Calculated properties

Compound	Case	Functional	Remark	Rice-Wang change in the work of separation per solute atom (negative if embrittling) (solute left where the cleavage finds it) [eV]	Change in the work of separation per area (solute left where the cleavage finds it) [J/m²]
S located at the Σ5 (001) twist grain boundary of bcc Mo	0.99 nm² per solute atom	DFT-r2SCAN	only its sign was checked against measurements	-2.33	-0.38